First-principles data

* a-InGaZnO<sub>4</sub> with 6.9 surface OH sites per nm², band of the torsion of OH bonded to Ga (one mode per cell) at the reacting site after the step O-H* + O-AlMe2* → (O)2AlMe* + CH4 (earlier: AlMe3 monomer binds at O-H and loses Me as CH4), 1.2 nm² cell: DFT-PBEsol (remark: not checked against measurements; one small patch, and a learned potential made the glass; another conformer than in r2SCAN+rVV10; the product may have lower forms) infrared intensity (per cell, field normal to the surface) 14 km/mol
* bixbyite In<sub>2</sub>O<sub>3</sub> in No. 206, Rh on the In site (RhIn), on the In site with 6 O neighbours at a mean 2.18 Å, net spin 1 μB at charge +1 and 0 μB at charge 0: r²SCAN + one-dimensional multiphonon theory with HSE06 coupling (remark: the host also self-traps holes; such values missed their lab check badly, and real capture can be far faster) direct multiphonon capture cross-section at 300 K (hole capture at charge 0) 1.4e-16 cm²
* amorphous InGaZnO_x (In/Ga/Zn molar ratio 2/1/2), O atom (bonded to 2 In and 1 Ga; 3.11 Å from the defect) at an O vacancy holding one H (charge +1; as H on metal; the missing O was bonded to 1 In, 1 Ga and 1 Zn; nearest metals Ga at 1.7 Å, In at 2.3 Å, Zn at 2.4 Å, In at 3.3 Å and Zn at 3.3 Å): DFT-r2SCAN (remark: such values missed their lab check; a learned potential made the glass) quadrupole coupling C_Q of ¹⁷O 4.93 MHz, field-gradient asymmetry η 0.19
* amorphous GaZnO_x (Ga/Zn = 1/5), Ga atom (with a share of the trapped electrons; neighbours O at 1.83, 1.94 and 1.94 Å; nearest metal Ga at 2.41 Å; 3.44 Å from the defect) at interstitial H (charge -1; as a hydroxyl; nearest metals Ga at 2.3 Å, Zn at 2.6 Å, Zn at 2.7 Å, Ga at 2.7 Å and Ga at 3.4 Å): HSE06 ΔSCF on r²SCAN geometries (remark: not checked against measurements; a learned potential made the glass; metals trap two of the electrons, and in HSE06 such forms are almost never as stable as charge +1; without the cell's charged background, about 0.2 eV higher per unit of positive charge) core-level Ga 2p binding-energy shift (relative to its element's mean in the defect-free film) -0.52 eV
* OCH<sub>3</sub>-terminated α-cristobalite SiO<sub>2</sub>(101) (4.9 OCH<sub>3</sub>/nm²), C atom (in CH3AlCl; bonded to 3 H and Al) of reacted AlMe2Cl (split into CH3AlCl (on O) and C2H6 (with CH3 from the slab, with no bond to the surface)), coverage 0.61 per nm²: r²SCAN ΔSCF on r²SCAN+rVV10 geometries (remark: its lab check passed, but had no case like this; other products may be lower) core-level C 1s binding energy (from the vacuum level of the adsorbate-free surface, calibrated to one measured line) 287.98 eV
* adsorbed SiH<sub>2</sub>Cl<sub>2</sub> on a bare monoclinic WO<sub>3</sub> (001) surface, coverage 0.92 per nm², intact: rev-vdW-DF2//r²SCAN+rVV10 (remark: not checked against measurements; at best metastable, as a reacted form is lower in r2SCAN+rVV10) adsorption energy (negative if bound) -0.49 eV
* AlN, Os on the Al site (OsAl), charge 0, spin 1/2, about Cs symmetry, nucleus: Al with 4 N at 1.86 to 1.89 Å, 3.12 Å from the atom with the most spin, mean of 2 alike: r²SCAN on HSE06 geometries quadrupole coupling eQVzz/h of ²⁷Al -2.09 MHz, net spin on the atom (in its Voronoi cell) 0.011 electrons
* vacancy-compensated Y-doped Pca2₁ Hf<sub>0.5</sub>Zr<sub>0.5</sub>O<sub>2</sub>, Y on 12.5% of cation sites and vacancies on 3.12% of O sites, clamped to the polar phase's (001) plane at 0% biaxial strain, in its own lowest orientation, one quasi-random Hf14Zr14Y4O62 cell: DFT-PBEsol (remark: not checked against measurements) shortest edge of the pseudocubic cell 5.073 Å, middle edge of the pseudocubic cell 5.119 Å, longest edge of the pseudocubic cell 5.245 Å
* wet-etch step in which aqueous OH⁻ breaks the Si-O bond of the SiO<sub>2</sub> cluster model SiF<sub>3</sub>-OSiH<sub>3</sub>, no further explicit waters, etchant at 1 mol/L, associative path: PBE0-D3(BJ)/SMD//B3LYP-D4 (remark: this method missed its lab check; with so few waters the barrier may be far off) Gibbs energy barrier at 25 °C (largest rise from the reactants or any minimum reached first) 87.6 kJ/mol, log10 of the Eyring rate per bond in s⁻¹ (25 °C, 1 mol/L of etchant) -2.6
* ScAl in No. 221, isolated [100] nanowire with a diameter of 0.6 nm, made, 5 atoms per repeat, as Al3Sc2: PBEsol on rescaled r²SCAN geometries (remark: functionals differ widely on its moments) density of states at the Fermi level 1.12 states/(eV atom)
* the reaction N2H4* → 2 NH2* on Ru(0001) precovered with 1.9 chd per nm², 1.59 nm² cell, chd: 1,3-cyclohexadiene: optB88-vdW//rev-vdW-DF2 (remark: the same calculation in rev-vdW-DF2 missed its lab check on clean surfaces' barriers) activation barrier from the adsorbed reactant 0.21 eV, reverse activation barrier from the separately adsorbed products 2.16 eV
* VN in No. 187, Cd diffusion by exchange with a vacancy, on N's site, paired with a vacancy of N: RPBE on r²SCAN geometries (remark: the same calculation in r2SCAN missed its lab check; a structure wasn't relaxed in its final electronic state; an upper bound) activation energy of diffusion at a fixed vacancy concentration 2.10 eV
* anatase TiO2 with 2 Y for Ti and 1 W for Ti in 16 formula units, lowest arrangement found, stress-free, space group P1, the ideal anatase cell's axes a ≤ b, single domain at 0 K and fixed strain: r²SCAN+rVV10 with PBEsol's Born charges and ε∞ (remark: this method missed its lab check; the cell is polar, so this may be a frozen ferroelectric's response) mean static permittivity 38.6, static permittivity along a 45.0, static permittivity along b 48.3, static permittivity along c 22.3
* bare Ti(0001), ordered monolayer of the amine C12H27N (R-NH2 → RNH2*, R = dodecyl), 4.49 molecules per nm², 1 per cell: r²SCAN+rVV10 on rev-vdW-DF2 geometries (remark: this kind of calculation missed its lab check; r2SCAN+rVV10's magnetism here may be an artefact; such changes were mostly too negative; without spin, though the layer may be magnetic) change in work function on coating -2.90 eV
* amorphous InGaZnO_x (In/Ga/Zn molar ratio 2/1/3), Zn atom (bonded to 4 O; 3.75 Å from the defect) at interstitial H (charge +1; as a hydroxyl; nearest metals Zn at 2.3 Å, Zn at 2.5 Å, Zn at 2.5 Å, Zn at 2.6 Å and Ga at 2.8 Å): HSE06 on r²SCAN geometries (remark: such values missed their lab check; a learned potential made the glass) quadrupole coupling C_Q of ⁶⁷Zn -19.2 MHz
* zinc-blende SiC, Co on the Si site (CoSi), 3C polytype, charge -2, spin 3/2, about Td symmetry, nucleus: C with 4 Si at 1.87 to 1.90 Å, 3.61 Å from the atom with the most spin, mean of 12 alike: r²SCAN on HSE06 geometries net spin on the atom (in its Voronoi cell) 0.004 electrons
* bare Co(0001) surface, surface Co atom (bonded to 9 Co, and to C of the adsorbate; 0.2 Å above the adsorbate-free surface's top heavy atom) beside intact adsorbed MgCp2, coverage 1.19 per nm²: PBEsol ΔSCF on r²SCAN+rVV10 geometries (remark: its lab check passed, but had no case like this; partly dissociated, with a bond stretched by over 18%; its calibration, in a metal, may not carry over; at best metastable, as a reacted form is lower; about the mean of a spin-split line) core-level Co 2p3/2 binding energy (from the Fermi level, calibrated to one measured line) 778.14 eV
* amorphous GaZnO_x (Ga/Zn = 2/1), O atom (bonded to 2 Ga and 1 Zn; 2.78 Å from the defect) at an O vacancy holding one H (charge +1; as H on metal; the missing O was bonded to 3 Ga; nearest metals Ga at 1.8 Å, Ga at 1.9 Å, Ga at 2.9 Å, Ga at 3.5 Å and Zn at 3.5 Å): DFT-r2SCAN (remark: not checked against measurements; a learned potential made the glass; without the cell's charged background, about 0.2 eV higher per unit of positive charge; with the core hole its sign may differ) initial-state O 1s binding-energy shift (relative to its element's mean in the defect-free film) -0.16 eV, initial-state O 1s binding-energy shift (relative to the same atom without the defect) 0.21 eV
* β-Si<sub>3</sub>N<sub>4</sub> in No. 176, complex formed by a H interstitial and a Si-on-N antisite defect (H<sub>i</sub>–Si<sub>N</sub>), on the N site with 3 Si neighbours at a mean 1.73 Å, net spin 0 μB at charge +2 and 1 μB at charge +1, in a metastable form at charge +1: DD-r²SCAN (remark: one charge is never the lowest (negative U); the pair isn't bound at some charges; such values missed their lab check) relaxation energy (charge +2, from the geometry of charge +1) 1.57 eV, Huang Rhys factor (charge +2, from the geometry of charge +1) 22, effective phonon energy (charge +2, along the +2/+1 configuration coordinate) 67 meV, relaxation energy (charge +1, from the geometry of charge +2) 1.13 eV, Huang Rhys factor (charge +1, from the geometry of charge +2) 25, effective phonon energy (charge +1, along the +2/+1 configuration coordinate) 39 meV
* ZnO, Os on the Zn site (OsZn), charge +1, spin 3/2, about Cs symmetry, nucleus: O with 4 Zn at 1.97 to 1.98 Å, 3.44 Å from the atom with the most spin: DFT-HSE06 (remark: the ground state is unsure) principal ¹⁷O hyperfine value (smallest in size) -8.00 MHz, principal ¹⁷O hyperfine value (middle in size) -8.03 MHz, principal ¹⁷O hyperfine value (largest in size) -12.2 MHz, core-polarization part of the isotropic ¹⁷O hyperfine coupling 0.83 MHz
* HfZrO<sub>4</sub> in No. 65, Ag on the Hf site (AgHf): DFT-HSE06 highest stable charge 1 e, lowest stable charge -3 e
* Ti<sub>2</sub>AlN in No. 194, Mn diffusion by exchange with a vacancy, on Al's site, paired with a vacancy of Al: optB86b-vdW on r²SCAN geometries (remark: not checked against measurements; activation energies built on it missed their lab check) migration barrier (within the (001) plane) 0.74 eV, top of the highest hop in which the guest moves (above the lowest guest-vacancy pair) 0.67 eV
* Al8SbAs7 in F-43m, Ga on Al's site, an ordered alloy, on the 16e site with 3 As + 1 Sb neighbours at a mean 2.49 Å: DD-RSH-CAM only stable charge 0.00 e
* GaN(0001) with 0.75 ML NH<sub>2</sub> and 0.25 ML NH<sub>3</sub> on the top-layer Ga atoms, band of the torsion of NH2 bonded to Ga (mixed with the Ga-N stretch of NH2 bonded to Ga; the 2nd highest in wavenumber of 4 such; one mode per cell), 1.0 nm² cell: r²SCAN+rVV10 (remark: the slab has an unscreened polarization field) harmonic wavenumber 529 cm-1, harmonic wavenumber with D in place of H 386 cm-1